Calculations on the band of the Hf-O stretch of OH bonded to Hf (mixed with the torsion of OH bonded to Hf; one mode per cell) at the reacting site before the step O-H* + GaEt3 → O-GaEt2* + C2H6 on hydroxylated m-HfO₂(1̄11) surface (OH coverage: 2.3 nm⁻² terminal, 2.3 nm⁻² bridging) (simulation cell of 1.3 nm²) with PBEsol (remark: not checked against measurements) yield an integrated IR absorption intensity per cell, polarised along the surface normal of 29 km/mol.
Calculations on one impact of a neutral 50 eV Ar atom on CH₃-passivated Si(111) surface with every top Si atom bonded to one CH₃ (normal incidence, trajectory passing 1.03 Å from a H atom 2.3 Å above the top and 1.30 Å from a H atom 2.3 Å above the top, slab at 0 K, depth measured down from the host's highest atom, negative above it) with r2SCAN molecular dynamics (remark: one trajectory, not a mean) yield a substrate kinetic energy Ek at 0.8 fs of 0.00 eV, a substrate kinetic energy Ek at 5 fs of 0.00 eV, a substrate kinetic energy Ek at 9.2 fs of 0.06 eV, a substrate kinetic energy Ek at 13.5 fs of 0.90 eV, a substrate kinetic energy Ek at 18 fs of 3.14 eV and a substrate kinetic energy Ek at 22.7 fs of 5.79 eV.
With PBEsol on HSE06 geometries, we obtain for Mo on In's site next to N on O's site in bixbyite In2O3 (Ia-3) (charge +1, spin 1/2, on the In site with 6 O at a mean 2.19 Å, about C1 symmetry, nucleus: In with 6 O at 2.17 to 2.25 Å, 3.44 Å from the atom with the most spin) (remark: not a gapped ground state in this method) a CQ(¹¹⁵In) of 168 MHz and a spin-up minus spin-down electron count in the atom's Voronoi cell of 0.003 electrons.
With r²SCAN, we obtain for cubic cobalt aluminide (Pm3̄m) (tensile axis ∥ [110], all other σij = 0) (remark: not checked against measurements; run without spin, though a magnetic state lies lower at the highest stress; approximate; only a few wavevectors were tested) a Cauchy stress at the first lattice instability (elastic type) of 30.2 GPa and a tensile engineering strain at first instability of 11.5 %.